Calculated properties

crystal	symmetry	method	absorption of a small sphere in water (400 to 700 nm) [μm²/μm³]	absorption of a small sphere in water (700 to 1350 nm) [μm²/μm³]
In4GeSb2Po	No. 121	r2SCAN+rVV10	9.9	2.0
Sr3AuGa3Ge2	P-62m	r2SCAN	15	3.2
Al3FeYb2	No. 166	r2SCAN	18	4.8
InAgPdBa	No. 160	r2SCAN	37	6.4
Sr5CaBi4	C2/m	r2SCAN+rVV10	9.6	1.5
Mo2WNb	No. 123	r2SCAN	11	3.9
GaIn3Mg12	No. 123	r2SCAN	7.5	1.8
Ca12MgAg6	Im-3	r2SCAN	56	5.4
AlNi2Sc	No. 194	r2SCAN	16	6.4
TiH2Te2	No. 12	r2SCAN+rVV10	12	11
Pd7Bi2Se2	C2/m	r2SCAN	16	5.5
PtNi4Ca2As3	No. 115	r2SCAN	26	6.4
MgGeP	R-3m	r2SCAN	5.2	5.9
Pd5PtIn6	Cmmm	r2SCAN	28	4.0
Al2CoNb	No. 123	r2SCAN	14	5.8
AlGaAu4	No. 14	r2SCAN	15	3.6
PdNiTe3	No. 36	r2SCAN	21	4.9
Ba3Pd2In9	Immm	r2SCAN	17	4.8
BaZnSn	P63/mmc	r2SCAN	15	4.0
Ruddlesden–Popper Ti3Eu2Na2O10	-	r2SCAN	1.4	4.3
Ni2Zr3Si4	No. 12	r2SCAN	13	4.9
Pt2PdMg3Y3	No. 189	r2SCAN	25	6.2
Pd2CoSe4	No. 74	r2SCAN	17	5.5
In6Ni4Ca	No. 121	r2SCAN	11	3.7